Calculations on hfac* + HCOOH* → Hhfac* + HCOO* on Rh(211) (Hhfac: hexafluoroacetylacetone (enol), hfac: hexafluoroacetylacetonate) with rev-vdW-DF2 (remark: this method missed its lab check) yield an activation energy E_a (reference: reactants adsorbed separately) of 0.12 eV.

With LAK on r2SCAN geometries, we obtain for an In atom (neighbours O at 2.02, 2.11, 2.12, 2.13 and 2.21 Å; nearest metal Ga at 3.01 Å; 2.69 Å from the defect) at interstitial H (charge 0; as H on metal; nearest metals In at 2.1 Å, In at 2.7 Å, In at 2.8 Å, Zn at 3.0 Å and In at 3.4 Å) in low-density a-InGaZnO4 (ρ = 5.53 g/cm³) (remark: a learned potential made the glass; this form is never the stable one in HSE06) a s-orbital spin population in the atom's PAW sphere of -0.005 electrons, a p contribution to the atom's net spin in its projector augmented-wave (PAW) sphere of -0.006 electrons and a d-orbital spin population in the atom's PAW sphere of -0.001 electrons.

Calculations on the isolated neutral Cr–Xe diatomic system (lowest electronic state found, relative to the separate atoms) with scalar-relativistic Hartree-Fock (remark: not checked against measurements) yield an interaction potential at an internuclear distance of 0.3 Å of 8169.8 eV, an interaction potential at an internuclear distance of 0.35 Å of 5532.3 eV, an interaction potential at an internuclear distance of 0.4 Å of 3901.4 eV, an interaction potential at an internuclear distance of 0.45 Å of 2827.9 eV, an interaction potential at an internuclear distance of 0.5 Å of 2056.1 eV and an interaction potential at an internuclear distance of 0.6 Å of 1120.2 eV.

With optB88-vdW//rev-vdW-DF2, we obtain for the surface reaction W(C2H5)Cl4_ads → WCl4_ads + C2H5_ads over W(110) (remark: this method puts whole depositions too far uphill) a reaction energy relative to isolated adsorbed species, without coadsorbate interactions of -0.50 eV.

Calculations on the surface reaction C2H5_ads → CH3_ads + CH2_ads over Mo(321) with harmonic transition-state theory on rev-vdW-DF2 (remark: this method missed its lab check on barriers) yield a log10(k_f/s⁻¹) at 200 °C of -0.2, a log10(k_f/s⁻¹) at 300 °C of 2.2, a log10(k_f/s⁻¹) at 400 °C of 3.9 and a log10 of the reverse rate coefficient in s⁻¹ per surface site at 300 °C, for unit coverages of the reacting species of -1.6.

Calculations on the decomposition of surface-bound IrF2 to surface-bound IrF and fluorine adatom on Ir(211) with harmonic transition-state theory on RPBE//rev-vdW-DF2 (remark: no saddle was found on the path) yield a log10(k_f/s⁻¹) at 200 °C of 13.0, a log10(k_f/s⁻¹) at 300 °C of 13.1, a log10(k_f/s⁻¹) at 400 °C of 13.1 and a log10 of the reverse rate coefficient in s⁻¹ per surface site at 300 °C, for unit coverages of the reacting species of 5.0.

With r2SCAN meta-GGA, we obtain for wurtzite Ga0.75Sc0.25N doped with O (12.5% of anion sites), charge-compensated by cation vacancies (4.17% of cation sites) (stress-free, one quasi-random Ga34Sc12N42O6 cell) (remark: not checked against measurements) an a of 3.287 angstrom and a c-axis lattice constant of 5.178 angstrom.

With PBE0-D3(BJ)/SMD//B3LYP-D4 with no outer waters, we obtain for the aqueous conversion of [WO2(HPO4)(OH)(H2O)2]⁻ (distorted octahedral, singlet, ligand bound by 1 phosphoryl O, protonated at phosphoryl O) to [WO2(HPO4)(OH)(H2O)]⁻ (octahedral, singlet, ligand bound by 2 phosphoryl O, protonated at phosphoryl O) (balanced by liquid water; ligand, in any protonation state: phosphate) (remark: not checked against measurements) a ΔG⦵ at 25 °C of -4.9 kJ mol⁻¹.

With r2SCAN+rVV10//rev-vdW-DF2, we obtain for the reaction C2H5* → CH3* + CH2* on Al/Ni-terminated NiAl(110) (remark: the same calculation in rev-vdW-DF2 missed its lab check) an E_a from the adsorbed reactant of 1.27 eV.

With HSE06-D3(BJ)//r2SCAN+rVV10, we obtain for the reaction PhSH → SPh* + H* (by S-H scission, opening one of the surface's Si-O bonds; PhSH = benzenethiol) on methylated amorphous SiO2 with 2.8 × 10¹⁴ Si-CH3/cm² and 1.4 × 10¹⁴ OH/cm² (SiOCH model) (1.45 nm² cell) (remark: r2SCAN+rVV10 missed its lab check on barriers; one patch of a glass that a learned potential made; the saddle may be that of another motion; the slab may have a lower form) a surface reaction barrier starting from the adsorbed state of 2.25 eV and a ΔE‡ relative to the separated reactants of 1.28 eV.

Calculations on Ca3Rh8B6 (Fmmm) (r2SCAN structure, axes a < b < c) with LAK yield a specific Sharvin conductance, (001) plane of 0.321 ×10¹⁵ S/m², a specific Sharvin conductance, (100) plane of 0.352 ×10¹⁵ S/m², a specific Sharvin conductance, (010) plane of 0.293 ×10¹⁵ S/m², a specific Sharvin conductance, (110) plane of 0.340 ×10¹⁵ S/m², a specific Sharvin conductance, (101) plane of 0.357 ×10¹⁵ S/m² and a specific Sharvin conductance, (011) plane of 0.323 ×10¹⁵ S/m².

Calculations on the reaction SiC* → C* + Si* on Si-terminated tetragonal WSi2(112) with optB88-vdW//rev-vdW-DF2 (remark: not checked against measurements; the surface itself rearranges) yield a reaction energy relative to isolated adsorbed species, without coadsorbate interactions of 0.77 eV.